Calculated properties

At the GGA-PBEsol level, trigonal B3PAsSb (P3m1) shows a hole effective mass (harmonic mean over directions) of 0.267 m_e, a polycrystalline shear modulus in the Voigt-Reuss-Hill approximation of 114.3 GPa, a VRH-averaged elastic modulus E of 266.5 GPa, a c11 of 292.4 GPa and a c12 of 55.51 GPa.

At the PET-OMat-S (machine-learned potential) level, hexagonal Au2B (P63/mmc) shows a lowest Γ-point phonon frequency excluding acoustic modes (imaginary reported as negative) of 42.28 cm-1.

At the mBEEF level, triclinic GeSe (P-1) shows a density of electronic states g(E) within roughly 0.4 eV on either side of the Fermi level of 0.088 states/eV per atom.

According to r²SCAN, monoclinic ScInNb2O8 (P2) has an E_f of -2.98 eV per atom.